{"formula": "monoclinic IrS6Sb3", "sg": "P21/m, monoclinic", "xc": "r2SCAN+rVV10", "effective mass of electrons [m_e]": 0.69}
{"formula": "monoclinic AgAl5Te8", "sg": "C2, monoclinic", "xc": "r2SCAN+rVV10", "average QTAIM atomic volume of Ag [Å3]": 24.4, "average QTAIM atomic volume of Al [Å3]": 8.8, "average QTAIM atomic volume of Te [Å3]": 45.9}
{"formula": "orthorhombic ordered Ta0.25Nb0.75C", "sg": "Cmmm, orthorhombic", "xc": "r2SCAN", "reflectance dip wavelength [nm]": 440, "reflectivity at the dip [%]": 32}
{"formula": "InSnVF6", "sg": "P1", "xc": "r2SCAN+U+rVV10 shifted to the HSE06 gap", "direct absorption edge (α = 1 μm⁻¹) [eV]": 3.10, "calculated energy difference ΔE (absorption onset minus band gap) [eV]": 0.10, "direct absorption edge (α = 10 μm⁻¹) [eV]": 4.73, "direct absorption coefficient at 589 nm [per μm]": 0.00, "photovoltaic efficiency limit of a 0.5 μm film from direct optical transitions [%]": 2.6}